Calculations on the reaction Ge-H* + Si2H6 → Ge-SiH3* + SiH4 on Si₀.₅Ge₀.₅(100)-(2×1):H (1 H per dimer atom) (A = 1.22 nm² per cell) with r²SCAN+rVV10 (remark: not checked against measurements; one random arrangement of the alloy) yield a reaction energy (from the separated reactants to the adsorbed products) of -0.59 eV, a reaction energy (from the separated reactants to the separated products) of -0.41 eV and a desorption energy of the gaseous product of 0.18 eV.
Calculations on an isolated neutral As–Pd atom pair (lowest-energy spin-unrestricted solution found) with scalar-relativistic CCSD(T) (remark: unlike r2SCAN's) yield a net number of unpaired spins (1.5 Å apart) of 1 and a net number of unpaired spins (2 Å apart) of 1.
With ωB97M-V//ωB97X-D3(BJ), we obtain for the prereaction complex for gas-phase formation of RuH(NH₂)Cl₂(CO)₂ from RuCl₂(CO)₂ and NH₃ by oxidative addition (OA) (spin-zero state) (remark: not checked against measurements) an enthalpy at 298 K relative to the separated reactants of -156.4 kJ/mol.
With rev-vdW-DF2, we obtain for CH₃C adsorbed on Ni(111) (in-plane cell area 0.85 nm²) a work function (1.2 per nm²) of 4.80 eV, a mean Bader charge per adsorbate (1.2 per nm²) of -0.28 e, a work function (3.5 per nm²) of 4.09 eV, a mean Bader charge per adsorbate (3.5 per nm²) of -0.31 e, a work function (4.7 per nm²) of 3.86 eV and a mean Bader charge per adsorbate (4.7 per nm²) of -0.34 e.
Calculations on gaseous FeF3 (name: iron trifluoride) with ωB97X-D3(BJ) yield a harmonic wavenumber (mode 1 of 6 in ascending order) of 140 cm-1, a harmonic wavenumber (mode 2 of 6 in ascending order) of 155 cm-1, a harmonic wavenumber (mode 3 of 6 in ascending order) of 159 cm-1, a harmonic wavenumber (mode 4 of 6 in ascending order) of 661 cm-1, a harmonic wavenumber (mode 5 of 6 in ascending order) of 740 cm-1 and a harmonic wavenumber (mode 6 of 6 in ascending order) of 741 cm-1.
Calculations on Si substituting for P in free-standing puckered monolayer black phosphorus with HSE06 (remark: such sites, shapes and spins missed their lab check) yield a net spin moment (charge +1) of 0.0 μB, a distance from the Si atom to its nearest neighbour, P (charge +1) of 2.25 Å, a Bader charge of the Si atom (charge +1) of 1.59 e, a net spin moment (charge 0) of 1 μB, a distance from the Si atom to its nearest neighbour, P (charge 0) of 2.25 Å and a Bader charge of the Si atom (charge 0) of 1.49 e.
With transition-state theory on HSE06-D3(BJ)//r²SCAN+rVV10 with a CCSD(T) cluster correction, we obtain for the reaction O-H* + GaMe3 → O-GaMe2* + CH4 (first ligand exchange) on amorphous SiO₂ with a surface OH density of 4.1 nm⁻² (in-plane supercell area of 1.45 nm²) (remark: r2SCAN+rVV10 missed its lab check on barriers; one patch of a glass that a learned potential made) a log10 of the rate constant of crossing the barrier in s⁻¹ (from the adsorbed state, 300 °C) of 9.0 and a log10 of the rate constant of crossing the barrier in s⁻¹ (from the adsorbed state, 400 °C) of 9.6.
Calculations on the gas-phase EI fragmentation RhCl(CO) + e⁻ → [Rh(CO)]⁺ + Cl + 2e⁻ with PBE0-D3(BJ)//ωB97X-D3(BJ) (remark: not checked against measurements; a ground state's spin is unsure) yield a thermochemical threshold energy at 0 K of 11.20 eV.
Calculations on an O atom (bonded to 3 In; 3.01 Å from the defect) at an O vacancy (charge 0; the missing O was bonded to 4 In; nearest metals In at 1.6 Å, In at 2.1 Å, In at 2.1 Å and In at 2.7 Å) in amorphous In2O3 with r²SCAN (remark: not checked against measurements; a learned potential made the glass; it may ionize in a larger cell; with the core hole its sign may differ) yield an initial-state O 1s binding-energy shift (relative to its element's mean in the defect-free film) of -0.14 eV and an initial-state O 1s binding-energy shift (relative to the same atom without the defect) of -0.25 eV.
With HSE06 on r²SCAN geometries, we obtain for an O atom (neighbours Ga at 2.07 Å (which has 5 O), In at 2.19 Å (5 O), In at 2.24 Å (6 O), In at 2.57 Å (6 O); 1.59 Å from the defect) at an O vacancy (charge +1; the missing O was bonded to 1 In and 2 Ga; nearest metals Ga at 1.7 Å, In at 1.9 Å, Ga at 2.3 Å, In at 2.7 Å and Ga at 3.5 Å) in amorphous indium-gallium oxide (1:2 In:Ga) (remark: a learned potential made the glass; this form is never the stable one in HSE06) a net s spin on the atom (in its PAW sphere) of 0.013 electrons and a net p spin on the atom (in its PAW sphere) of 0.063 electrons.
Calculations on a superlattice of alternating rutile TiO₂ and SiO₂ layers in the (100) orientation (3/1 cation-layer stacking, stress-free P2/m structure, axes of ideal rutile, monodomain, clamped-cell response at 0 K) with PBEsol (remark: the same calculation in r2SCAN+rVV10 missed its lab check; undoped rutile TiO2 comes out much too soft) yield a permittivity between fields of ±1 MV/cm (normal to the layers) of 49.0, a polarization induced by 1 MV/cm (normal to the layers) of 4.25 μC/cm² and an energy density stored at 1 MV/cm (normal to the layers) of 2.12 J/cm³.
Calculations on P at the bcc Mo Σ5(001) twist boundary (substitutional solute on the Mo site, 2.01 atoms nm⁻²) with r²SCAN + Landauer transport (remark: this method missed its lab check on pure metals' clean boundaries; the solute changed the boundary's structure; may not be converged) yield a specific resistance added to the clean boundary's of -0.020 fΩ m², a specific resistance of 1.09 fΩ m², a mean electron reflection probability of 57.4 % and a Landauer conductance per area of 0.5253 ×10¹⁵ S/m².
Calculations on L12 LaSn₃ (space group Pm3̄m) with LAK (remark: not checked against measurements; the lattice has imaginary phonons at 295 K in one or more functionals) yield a product ρλ of resistivity and mean free path (constant mean free path) of 9.40 ×10⁻¹⁶ Ω m².
Calculations on the gas-phase dissociative electron attachment e⁻ + (SiMeCl2)2 → CH3SiClSiCl2CH3 + Cl⁻ (parent molecule: 1,1,2,2-tetrachloro-1,2-dimethyldisilane) with CCSD(T)//ωB97X-D3(BJ) (remark: not checked against measurements) yield a thermochemical threshold energy at 0 K of 1.19 eV.
With transition-state theory on HSE06-D3(BJ)//r²SCAN+rVV10 with a CCSD(T) cluster correction, we obtain for the etch step (*Si)2(*SiH)SiH + HCl(g) → (*Si)2SiHCl + *SiH2 (HCl breaking the Si-Si dimer bond; biaxially strained by +2%) on H/Si(100)-(2×1) with H-Si-Si-H dimers (simulation cell of 1.23 nm²) (remark: r2SCAN+rVV10 missed its lab check on barriers) a log10 of the rate of crossing the barrier in s⁻¹ (from the gas at 1 Torr, per free site, 25 °C) of -21.3, a log10 of the rate of crossing the barrier in s⁻¹ (from the gas at 1 Torr, per free site, 250 °C) of -10.8, a log10 of the rate of crossing the barrier in s⁻¹ (from the gas at 1 Torr, per free site, 600 °C) of -5.1 and a log10 of the rate constant of crossing the barrier in s⁻¹ (from the adsorbed state, 25 °C) of -15.2.
With RPBE//rev-vdW-DF2, we obtain for the reaction CH₃N* → CH₂N* + H* on Ru/Si-terminated CsCl-type RuSi(110) an activation barrier from the adsorbed reactant of 0.98 eV.
With r²SCAN with half a core hole, we obtain for an O atom (neighbours Ga at 1.95 Å (which has 5 O), In at 2.04 Å (6 O), In at 2.13 Å (6 O)) in amorphous form of InGaZnO₄ (defect-free quenched configuration #8, spectral broadening 1 eV, measured ZnO peak used as the energy calibration standard) (remark: such values missed their lab check; a learned potential made the glass) an onset of the O K-edge absorption (where the cross-section reaches 0.25 Mb) of 531.65 eV, a centroid of the O K-edge absorption (over 528 to 548 eV) of 538.81 eV, a peak energy of the O K-edge absorption (1st of 2 peaks) of 534.0 eV and a peak energy of the O K-edge absorption (2nd of 2 peaks) of 538.2 eV.
Calculations on gaseous Ni(dmap)2 (name: bis(1-dimethylamino-2-propoxo)nickel) with ωB97X-D3(BJ) yield a zero-point energy of 9.529 eV.
With ωB97M-V//ωB97X-D3(BJ), we obtain for the reaction ZrCl₄(CO)⁺(g) → ZrCl₃(CO)⁺(g) + Cl(g) (remark: not checked against measurements) a dissociation energy at 0 K of 1.18 eV.
Calculations on hydroxylated hexagonal La₂O₃(0001) (rearranged, surface OH) with 5.0 HCl/nm² adsorbed (surface area of 1.20 nm² per cell) with r²SCAN+rVV10 (remark: a rebuilt layer, which a real surface needn't reach) yield a highest occupied level of the slab's upper half (relative to vacuum) of -7.80 eV and a lowest unoccupied level of the slab's upper half (relative to vacuum) of -3.44 eV.
Calculations on HCN(a) → CN(a) + H(a) on HfN(100)-Hf/N with harmonic transition-state theory on optB88-vdW//rev-vdW-DF2 (remark: the same calculation in rev-vdW-DF2 missed its lab check on barriers) yield a log10 of the reaction probability per collision from the gas (300 °C) of 0.0.
With PBEsol, we obtain for a perovskite SrTiO₃ supercell of 8 formula units with 1 Ti replaced by Ga and 1 H added interstitially (most stable of the configurations tested, unstressed, P1 space group) (remark: not checked against measurements) a lowest zone-center optical phonon (41-atom cell, no LO-TO splitting) of 38 cm-1 and a highest zone-center optical phonon (41-atom cell, no LO-TO splitting) of 3301 cm-1.
With transition-state theory on HSE06-D3(BJ)//r²SCAN+rVV10, we obtain for PH3 adsorbed on Ge(100)-2×1:H, with a single H on every dimer atom (cell footprint 1.28 nm², gas pressure set to 10 Pa) (remark: not checked against measurements) a log10 of the equilibrium fractional coverage by the intact molecule, ignoring reactions (250 °C) of -7.5.
With transition-state theory on optB88-vdW//r²SCAN+rVV10, we obtain for the reaction Hf(NMe2)4 → Hf(NMe2)3* + NMe2* (Hf(NMe2)4 = tetrakis(dimethylamido)hafnium) on clean C54-TiSi₂(001) surface (cell footprint 1.57 nm², gas pressure set to 10 Pa) (remark: r2SCAN+rVV10 missed its lab check on sticking probabilities; the slab has a lower form) a Arrhenius activation energy of the reaction from the adsorbed state (250 °C) of 0.64 eV, a log10 of the rate constant of the reaction from the adsorbed state in s⁻¹ (250 °C) of 6.6, a log10 of the reverse rate constant in s⁻¹ (250 °C) of 4.6 and a log10 of the forward rate per site in s⁻¹, ignoring the reverse reaction (250 °C) of 4.1.
Calculations on hydrogen adatom layer on the CoSi₂(110) surface exposing both cobalt and silicon (in-plane cell area 1.21 nm²) with RPBE//rev-vdW-DF2 (remark: not checked against measurements; the surface itself rearranges; at best metastable in rev-vdW-DF2) yield a mean formation energy per adsorbate (23.9 per nm², against H2(g)) of 0.12 eV.
Calculations on the gas-phase dissociative electron attachment e⁻ + SiMe2(SiMe3) → SiMe2⁻ + SiMe3 with ωB97M-V//ωB97X-D3(BJ) (remark: not checked against measurements) yield a thermochemical threshold energy at 0 K of 1.94 eV.
With harmonic transition-state theory on optB88-vdW//rev-vdW-DF2, we obtain for CHC* → C2* + H* on Ru(0001) precovered with 7.9 CO/nm² (in-plane cell area 1.02 nm²) (remark: the same calculation in rev-vdW-DF2 missed its lab check on clean surfaces' barriers) a log10 of the forward rate constant in s⁻¹ (200 °C) of -3.3, a log10 of the forward rate constant in s⁻¹ (300 °C) of -0.4, a log10 of the forward rate constant in s⁻¹ (400 °C) of 1.7 and a log10 of the backward rate constant in s⁻¹ (300 °C, per site at unit coverages) of 5.8.
With RPBE, we obtain for S at the Σ9 symmetric tilt grain boundary with [11̄0] tilt axis and (114) habit plane in fcc Ir (1 solute atom per 1.25 nm²) (remark: the same calculation in r2SCAN missed its lab check) a segregation energy from a substitutional site in bulk Ir (negative if bound) (most stable site) of -1.49 eV.
Calculations on W on the Ce site (WCe) in fluorite CeO₂ with DD-RSH-CAM (remark: this charge state isn't settled) yield a distance from the W atom to its nearest neighbour, O (charge +3) of 1.79 Å and a displacement of the W atom from the lattice site (charge +3) of 0.13 Å.
With r²SCAN+rVV10, we obtain for Hf₀.₅Zr₀.₅O₂ (Pca2₁) doped with Ti at 6.25% of the cation sublattice (ε = +1% (biaxial), (001) film, Hf₁₅Zr₁₅Ti₂O₆₄ SQS supercell, uniform P reversal, spacer and polar layers trading places) (remark: not checked against measurements) a switching barrier of 32.1 meV per formula unit, an energy of the reversed state relative to the start, with the dopants left in place of -0.1 meV per formula unit and a spontaneous polarization (half the charge switched along c) of 48.1 μC/cm².
With RPBE-D3//r²SCAN+rVV10, we obtain for acetic acid adsorbed on GaN(0001), with NH2 on three in four of the top Ga atoms and NH3 on the rest (coverage 0.95 per nm², reacted: split into C2H3O2 (unbound) and H (on N), 1 O-H bond opened) (remark: not checked against measurements; the slab has an unscreened polarization field; other products may be lower) a reactive adsorption energy from the gas (negative if exothermic) of -0.68 eV.
Calculations on magnesium cluster containing 2 atoms, supported on tungsten(110) (best structure from the search, no reaction with the substrate) with PBEsol (remark: the same calculation in r2SCAN+rVV10 missed its lab check) yield a binding energy per atom against isolated adatoms (positive if bound) of 0.02 eV, an energy to detach one atom as an isolated adatom of 0.04 eV, an energy per atom relative to the bulk metal of -0.58 eV and a binding energy per atom against free atoms (positive if bound) of 2.30 eV.